Computed values

According to r²SCAN+rVV10, a ferroelectric Pca2_1 Hf0.5Zr0.5O2(001) film sandwiched between O-terminated IrO2(100) electrodes under short-circuit conditions (8 cation planes thick, ordered alloy, rutile IrO2 strained to fit the film, abrupt single-domain model, polarization counted from cubic fluorite, with 1/2 O added for each outermost cation at its top interface, polarized toward the top interface, planes counted from the interface that the polarization points away from) (remark: not checked against measurements; an electrode reconstructed) has an out-of-plane polar cation–anion displacement in cation layer 8 of 0.39 Å.